Calculated properties

4H-SiC in P63mc, +1.6% uniaxial strain along [1-100]
functional: CHGNet 0.3.0 (machine-learned potential)
elastic strain energy: 1.259 meV per atom
longitudinal stress in uniaxial tension (+) or compression (−): 2.545 GPa

ordered MoS0.5Se1.5 in P-3m1, No. 164, -0.8% isotropic strain within the (0001) plane
functional: GFN1-xTB (tight binding)
remark: doubtful: it relaxed to a cell whose proportions differ from the given one's by over 8%
volume per atom: 19.4 Å3/atom

Cd2ZnTe3 in Imm2, No. 44, -3% isotropic strain within the (010) plane
functional: DFT (PBEsol)
remark: doubtful
elastic strain energy: 13.89 meV per atom

MgSnCS in R3m, No. 160
functional: DFT (PBEsol)
mass density: 3.858 g/cc
mean nearest-neighbor separation: 2.212 angstrom
a-axis length: 3.785 angstrom
cell length c: 19.48 angstrom
average of the 4 shortest interatomic distances from the S site: 2.629 angstrom

SiGe2N4 in P2_1/m, No. 11, applied [001]–[010] shear of +4.5%
functional: DFT (PBEsol)
conduction-band effective mass: 0.33 mₑ

Y3GaP4 in Pm-3m, No. 221
functional: DFT (LDA)
remark: doubtful
mean density of states in a window of roughly ±0.2 eV centred on E_F: 0.313 states/eV per atom

CuBiSCl2 in Cmcm, No. 63
functional: MS2
conduction-band effective mass: 0.45 mₑ

Ga2NSb in P-4m2, No. 115
functional: DFT (PBEsol)
volume per atom: 18.7 Å3/atom